Calculated properties

An In atom (bonded to 5 O; 2.02 Å from the defect) at an O vacancy (charge +2; the missing O was bonded to 2 In and 1 Zn; nearest metals Zn at 2.0 Å, In at 2.0 Å, In at 2.6 Å, Ga at 3.1 Å and Ga at 3.2 Å) in amorphous InGaZnO4 (cooled at 270 K/ps) was studied in r2SCAN (remark: not checked against measurements; a learned potential made the glass; without the cell's charged background, about 0.2 eV higher per unit of positive charge; with the core hole its sign may differ), where its initial-state In 1s core-level binding energy shift relative to the In average in the defect-free film equals 0.03 eV and its initial-state In 1s core-level binding energy shift relative to the same atom in the defect-free structure equals 0.49 eV.